Computed values

r2SCAN+rVV10+SOC run on SnGe₄Si in No. 1, substitutional indium on the tin site (next to 2 Ge and 2 Si), 1 in 4 (remark: doubtful: it includes the strain energy of another functional's geometry) finished: substitution energy E_sub = 0.42 eV
rVV10 run on rhombohedral bismuth selenide, substitutional tantalum on the bismuth site, 1 in 14 (remark: doubtful) finished: substitution energy E_sub = 0.39 eV
PBEsol run on grossite calcium dialuminate, substitutional germanium on the oxygen site (site 1 of 4), 1 in 28 finished: substitution energy E_sub = 8.93 eV
PBEsol run on Ti₄Si₂CN in No. 164, substitutional aluminum on the silicon site, 1 in 8 finished: substitution energy E_sub = 0.40 eV